Calculated properties

- SrLa$_5$Ag$_6$ in No. 65: HSE06 calculated E$_g$ 0.00 eV
- Hf$_2$SnS$_5$Se, Zr dopant on a Hf site (next to 6 S) in a sheet, 1 out of 6: r²SCAN unit cell dimension a 3.681 angstrom, unit-cell edge length b 19.23 angstrom, vertical distance between the top and bottom atoms 3.224 angstrom, average bond length at the dopant site (6 nearest neighbors) 2.577 angstrom, areal strain based on area per atom 0.230 %